Computed values

With r²SCAN, we obtain for tin at the coincidence-lattice interface of molybdenum (110) with the titanium-terminated (111) face of TiN (ground-state solute site, one solute per 0.98 nm² of interface, lattice-matched at 14:13 surface cells with a 0.8° twist, TiN strained by 0.2% and -2.7%) (remark: an idealized interface, with no sites tried inside the TiN) a minimum Sn-Ti distance from the solute of 2.76 Å, a minimum Sn-Mo distance from the solute of 2.79 Å, a minimum Sn-N distance from the solute of 3.75 Å, a Bader charge of the Sn solute of -0.64 e, a Hirshfeld magnetic moment of the Sn solute of 0.00 μB and a Sn solute Voronoi volume of 17.1 Å³.